DFT results

Q: What does PBE0-D3(BJ)//ωB97X-D3(BJ) give for the capture of a free electron by vapor-phase Al(SiCl3)Cl2 with dissociation to AlCl2⁻ + SiCl3 (remark: not checked against measurements)?
A: The thermochemical threshold energy at 0 K is 0.66 eV.

Q: What does r2SCAN-D4//ωB97X-D3(BJ) give for the gas-phase dissociative electron attachment e⁻ + Se(OH)(OEt) → Se(OH)⁻ + OEt (remark: not checked against measurements; a structure keeps a stray imaginary mode)?
A: The thermochemical threshold energy at 0 K is 0.58 eV.